First-principles data

clean Si-Co-Si trilayer-terminated CoSi2(111), surface Co atom (bonded to 6 Si, and to Cl and Ta of the adsorbate; 0.5 Å below the adsorbate-free surface's top heavy atom) beside reacted TaCl5 (split into Cl3Ta (on Co and Si), Cl (on Si) and Cl (on Co and Si)), θ = 0.91 nm⁻² by r2SCAN ΔSCF on r2SCAN+rVV10 geometries (remark: its lab check passed, but had no case like this; its calibration, in a metal, may not carry over; other products may be lower) → binding energy of the Co 2p3/2 photoemission line (zero at the Fermi level, calibrated using one measured line) 778.27 eV
bare Co(0001), surface Co atom (bonded to 9 Co, and to Ru of the adsorbate; 0.1 Å below the adsorbate-free surface's top heavy atom) beside the adsorbed product of the step Ru(dmbd)(CO)3 → Ru(dmbd)(CO)2* + CO* (dmbd = 2,3-dimethylbutadiene), coverage 1.19 per nm² by PBEsol ΔSCF on r2SCAN+rVV10 geometries (remark: its lab check passed, but had no case like this; its calibration, in a metal, may not carry over; the product may have lower forms; about the mean of a spin-split line) → binding energy of the Co 2p3/2 photoemission line (zero at the Fermi level, calibrated using one measured line) 778.30 eV